compound & system & method & remark & integral adsorption energy per O atom relative to gaseous H2O − H2, negative if exothermic [eV] \\
\hline
atomic O adlayer on the Ni/Si-terminated NiSi(010) surface & b<a<c, O areal density 10.4 nm⁻² & rev-vdW-DF2 & this method missed its lab check on pure metals & -1.18 \\